When Lu2SiSe in R-3m is calculated with r2SCAN-L, the DOS near E_F (about ±0.2 eV) is 0.162 states/eV per atom and the average Fermi velocity is 5.289 10⁵ m/s.
When ordered PbS₀.₅Se₀.₂₅Te₀.₂₅ in I-42m, no. 121 (using the Hg₄S₂SeTe cell parameters) is calculated with PBEsol, the DOS near E_F (about ±0.2 eV) is 0.302 states/eV per atom.
When CaRuC in P4/nmm is calculated with MS-B86bl, the DOS near E_F (about ±0.2 eV) is 0.427 states/eV per atom.
When PbWS₂Se₂ in P-3m1, no. 164 is calculated with PBEsol+SOC, the DOS near E_F (about ±0.2 eV) is 0.374 states/eV per atom.